At the r2SCAN level, neptunium(IV) fluoride (NpF4) [C2/c, #15] shows a formation energy of -4.00 eV per atom.

At the r2SCAN level, LaPd4B [P6/mmm, #191] shows a formation energy of -0.67 eV per atom.

At the r2SCAN level, Y8C3OS3 [R-3m, #166] shows a formation energy of -1.63 eV per atom.

At the r2SCAN+rVV10 level, GeO2N [P2/m, #10] shows a formation energy of -1.29 eV per atom.

At the r2SCAN level, V4Ru3Pt2 [C2/m, #12] shows a formation energy of -0.33 eV per atom.

At the r2SCAN level, Cu3MgCr8Se16 [R3m] shows a formation energy of -0.78 eV per atom.

At the r2SCAN level, ThOs2Si2 [I4/mmm, #139] shows a formation energy of -0.83 eV per atom.

At the r2SCAN+rVV10 level, K2CePu2S6 [C2/m] shows a formation energy of -1.98 eV per atom.

According to r2SCAN, BaRh(BO3)2 [R-3, #148] has a formation energy of -2.23 eV per atom.

At the r2SCAN level, ScPtAg2 [I4/mmm, #139] shows a formation energy of -0.57 eV per atom.

According to r2SCAN, InHfF5 [P21/c, #14] has a formation energy of -3.44 eV per atom.

According to r2SCAN, Li2BeGeSe4 [I-4, #82] has a formation energy of -0.93 eV per atom.

According to r2SCAN+rVV10, Rb3SrCd2Br9 [P-3m1, #164] has a formation energy of -1.67 eV per atom.

According to r2SCAN, SrCaPd [P21/c, #14] has a formation energy of -0.48 eV per atom.

According to r2SCAN, SrPdAl4 [Cmcm, #63] has a formation energy of -0.46 eV per atom.

According to r2SCAN, Er2Co3Si5 [C2/c, #15] has a formation energy of -0.73 eV per atom.

At the r2SCAN+U+rVV10 level, WI2Cl2 [Cmmm] shows a formation energy of -0.55 eV per atom.

According to r2SCAN, Hf8C2N3 [C2/m, #12] has a formation energy of -1.21 eV per atom.

According to r2SCAN, Mn2CoGe [Imm2, #44] has a formation energy of -0.14 eV per atom.

According to r2SCAN, Y2AuAl3 [Cm] has a formation energy of -0.70 eV per atom.

At the r2SCAN level, CaTiPt2 [P4/mmm] shows a formation energy of -0.96 eV per atom.

According to r2SCAN, Mg5Pd6In [Immm, #71] has a formation energy of -0.71 eV per atom.

According to r2SCAN, AuZnGa [F-43m, #216] has a formation energy of -0.21 eV per atom.

At the r2SCAN level, K2CeCdO4 [P2/m] shows a formation energy of -2.27 eV per atom.

According to r2SCAN+rVV10, Rb2HgTe2 [Ibam, #72] has a formation energy of -0.90 eV per atom.

According to r2SCAN+rVV10, CsHoBeS3 [Cmcm, #63] has a formation energy of -1.84 eV per atom.

According to r2SCAN+rVV10, Rb2Sc2Bi2S [I4/mmm, #139] has a formation energy of -1.15 eV per atom.

According to r2SCAN+rVV10, BaLa4S5 [C2/m, #12] has a formation energy of -2.44 eV per atom.

According to r2SCAN, Hf4CoRh3 [I4/mmm, #139] has a formation energy of -0.76 eV per atom.

At the r2SCAN level, FrCuCoS2 [I-4m2, #119] shows a formation energy of -0.72 eV per atom.

At the r2SCAN+U level, Ba2Cu2FeO6 [C2/m, #12] shows a formation energy of -1.70 eV per atom.

At the r2SCAN level, MgPtGa2 [Cmcm, #63] shows a formation energy of -0.64 eV per atom.